tetragonal TiIn3 (I4/mmm)
functional: r2SCAN meta-GGA
lattice parameter along the a axis: 4.185 Å
cell length c: 9.597 Å

β-Ta2N, W_Ta center, 1 in 18
functional: AM05
mean density of states in a window of roughly ±0.4 eV centred on EF: 0.411 states/eV per atom

tetragonal Ir12CoNi2 (I4/m)
functional: TM
theoretical electronic band gap: 0.00 eV

orthorhombic SnGe7Se7Te (Pmm2), neutral v_Se center (site 4 of 5), 32-atom cell, from the pure elements
functional: HSE06 hybrid DFT
remark: doubtful: it includes the strain energy of another functional's geometry
E_form: 1.91 eV

hexagonal Bi3Se3O (P6_3/m), neutral Bi_Se center, 28-atom cell
functional: r2SCAN meta-GGA
remark: doubtful
mean density of states in a window of roughly ±0.4 eV centred on EF: 0.270 states/eV per atom

Co8PdS8 (I4/mmm), Sn substituting for Co, 1 in 16
functional: DFT-LDA
remark: doubtful: it includes the strain energy of another functional's geometry
substitution energy E_sub: 3.55 eV

In6GaAs7 (I-4m2), Hg substituting for In (site 1 of 3), 1 in 12
functional: SOGGA
substitution energy E_sub: 1.06 eV

rhombohedral ZnRhF6 (R-3), (10-10) facet, 4.3 Å film
functional: HSE06 hybrid DFT
remark: doubtful: this k-mesh is coarse for a metal
CBM depth below vacuum: 9.30 eV